DFT results

cubic Y2O3, aluminum-on-yttrium substitution, -1 charge state, C1 symmetry, close to C2 by RPBE at r2SCAN's lattice -> average distance between the defect Al atom and 4 neighboring O atoms 1.875 Å